DFT results

1. Pd2AgSn in Fm-3m: HSE12 density of states within about 0.2 eV of the Fermi level 0.290 states/eV per atom, mean Fermi velocity 12.37 10⁵ m/s
2. Ag7Cu3 in P4/mmm, (110) surface, 6.0 Å film: HSE06 theoretical band gap 0.0 eV